Simulation summary

Crystal & Case & Theory & Remark & Binding energy E$_b$ of the hafnium 4f7/2 level with respect to the vacuum level of the surface without adsorbates (calibrated to one measured line) [eV] \\
\hline
amorphous HfO$_2$ with 6.7 OH groups/nm² & surface Hf atom (bonded to 6 O, and to N of the adsorbate; 2.9 Å below the adsorbate-free surface's top heavy atom) beside intact adsorbed Mo(NMe2)4, adsorption density 0.84 nm⁻² & HSE06 ΔSCF on r2SCAN+rVV10 geometries & its lab check passed, but had no case like this; one small patch, and a learned potential made the glass; a lower magnetic state wasn't used; its calibration, in a metal, may not carry over; at best metastable, as a reacted form is lower; less sure, as electrons probably drifted into a level that the hole pulls down; less sure for a transition metal in a compound & 20.94 \\